Calculated properties

crystal & space group & system & theory & remark & overall energy of reaction per atom etched [eV] \\
\hline
AlF$_{3}$ (bulk) & R-3c & etch reaction AlF3(s) + CH3SH(g) → AlF2(SCH3)(g) + HF(g) & ωB97M-V//r²SCAN+rVV10 & only r2SCAN+rVV10 has a lab check's verdict & 3.98 \\
α-Al$_{2}$O$_{3}$(0001) slab with a fluorinated surface holding 15.3 F per nm² & - & reaction Al* + 3 F* + 3 HBr(g) → Al vacancy + AlBr3(g) + 3 HF(g) at a top Al atom (originally bonded to 3 O and 3 F), 1.37 nm² cell & r²SCAN+rVV10 & this method missed its lab check on which materials etch & 5.52 \\
β-ZrF4(100) with one added ZrF4 unit & - & reaction Zr* + 4 F* + 3 SiCl4(g) → ZrFCl3(g) + 3 SiFCl3(g) at the added Zr atom (originally bonded to 6 F), 1.54 nm² cell & RPBE//r²SCAN+rVV10 & r2SCAN+rVV10 missed its lab check on which materials etch & -0.87 \\